[r2SCAN+rVV10] Mg5Se4S in Immm: ρ = 3.95 g/cm^3, energy relative to competing phases = 8 meV atom⁻¹, cohesive energy per atom = 3.81 eV per atom
[r2SCAN] tetragonal PbLi2GeS4 in I-42m: ρ = 4.18 g/cm^3, energy relative to competing phases = -14 meV atom⁻¹, cohesive energy per atom = 3.66 eV per atom [expt.: density = 4.244 g/cm³ (tetragonal, 173 K, calculated from X-ray cell)]
[r2SCAN+U] tetragonal V2MnK2O7 in P-421m: ρ = 2.81 g/cm^3, energy relative to competing phases = -13 meV atom⁻¹
[r2SCAN] cubic V3Ti in Fm-3m: ρ = 5.59 g/cm^3, energy relative to competing phases = 21 meV atom⁻¹, cohesive energy per atom = 4.67 eV per atom, density of states at the Fermi energy = 1.18 per eV per atom
[r2SCAN+rVV10] tetragonal Ag5Te4 in I4/m: ρ = 8.14 g/cm^3, energy relative to competing phases = 60 meV atom⁻¹, cohesive energy per atom = 2.88 eV per atom, density of states at the Fermi energy = 0.42 per eV per atom
[r2SCAN+rVV10] trigonal SnTl2F6 in P-3m1: ρ = 7.27 g/cm^3, energy relative to competing phases = -67 meV atom⁻¹, cohesive energy per atom = 3.99 eV per atom
[r2SCAN+rVV10] trigonal SnSiTe3 in P-31m: ρ = 5.59 g/cm^3, energy relative to competing phases = -25 meV atom⁻¹, cohesive energy per atom = 3.35 eV per atom, density of states at the Fermi energy = 0.40 per eV per atom
[r2SCAN] perovskite-type VCdO3: ρ = 6.65 g/cm^3, energy relative to competing phases = 44 meV atom⁻¹, cohesive energy per atom = 4.94 eV per atom, density of states at the Fermi energy = 0.26 per eV per atom
[r2SCAN] Rb2Mg2S3 in C2/m: ρ = 2.70 g/cm^3, energy relative to competing phases = 13 meV atom⁻¹, cohesive energy per atom = 3.52 eV per atom
[r2SCAN] Cd3(BO3)2 in Pnnm: ρ = 5.83 g/cm^3, energy relative to competing phases = -11 meV atom⁻¹, cohesive energy per atom = 4.89 eV per atom
[r2SCAN] rhombohedral Sr3NaSbO6 in R-3c: ρ = 5.23 g/cm^3, energy relative to competing phases = -73 meV atom⁻¹, cohesive energy per atom = 4.95 eV per atom
[r2SCAN+U] monoclinic MnCaSi2O6 in C2/c: ρ = 3.55 g/cm^3, energy relative to competing phases = 0 meV atom⁻¹ [expt.: density = 3.56 g/cm³ (johannsenite)]